Simulation summary

According to transition-state theory on PBEsol with r2SCAN+rVV10's prefactor, one adsorbed Cu atom at an A-type step (square microfacet) of Cu(111) with an alternating Cu–Mg step edge (remark: the same calculation in r2SCAN+rVV10 missed its lab check on barriers; the adatom is metastable, as it's lower once it enters or rearranges the surface; the added element's arrangement is assumed) has an interlayer mass-transport rate per path, hopping mechanism, downward, at 25 °C of 20 s⁻¹, an interlayer mass-transport rate per path, hopping mechanism, downward, at 100 °C of 4400 s⁻¹, an interlayer mass-transport rate per path, hopping mechanism, downward, at 250 °C of 2.1e+06 s⁻¹ and an interlayer mass-transport rate per path, hopping mechanism, downward, at 400 °C of 6.5e+07 s⁻¹. At the transition-state theory on RPBE with r2SCAN+rVV10's prefactor level, a single Mo adatom at a close-packed step, with Ag in every second site of its edge, of Mo(110) (remark: the same calculation in r2SCAN+rVV10 missed its lab check on barriers; the adatom is metastable, as it's lower once it enters or rearranges the surface; the added element's arrangement is assumed) shows an interlayer mass-transport rate per path, hopping mechanism, downward, at 25 °C of 1.7e-20 s⁻¹, an interlayer mass-transport rate per path, hopping mechanism, downward, at 100 °C of 6.2e-14 s⁻¹, an interlayer mass-transport rate per path, hopping mechanism, downward, at 250 °C of 1.9e-06 s⁻¹ and an interlayer mass-transport rate per path, hopping mechanism, downward, at 400 °C of 0.027 s⁻¹. At the transition-state theory on PBEsol with r2SCAN+rVV10's prefactor level, a single Cu adatom at a B step (with a triangular microfacet) of Al(111) (remark: the same calculation in r2SCAN+rVV10 missed its lab check on barriers) shows an interlayer mass-transport rate per path, hopping mechanism, downward, at 25 °C of 970000 s⁻¹, an interlayer mass-transport rate per path, hopping mechanism, downward, at 100 °C of 1.9e+07 s⁻¹, an interlayer mass-transport rate per path, hopping mechanism, downward, at 250 °C of 5.8e+08 s⁻¹ and an interlayer mass-transport rate per path, hopping mechanism, downward, at 400 °C of 3.8e+09 s⁻¹. According to transition-state theory on r2SCAN+rVV10 with PBEsol's prefactor, one adsorbed Rh atom at an A-type step (square microfacet) of Rh(111) with an alternating Rh–Ge step edge (remark: this method missed its lab check on barriers; the adatom is metastable, as it's lower once it enters or rearranges the surface; the slab's magnetism may be an artefact; the added element's arrangement is assumed) has an interlayer mass-transport rate per path, hopping mechanism, downward, at 25 °C of 3.7 s⁻¹, an interlayer mass-transport rate per path, hopping mechanism, downward, at 100 °C of 930 s⁻¹, an interlayer mass-transport rate per path, hopping mechanism, downward, at 250 °C of 500000 s⁻¹ and an interlayer mass-transport rate per path, hopping mechanism, downward, at 400 °C of 1.6e+07 s⁻¹.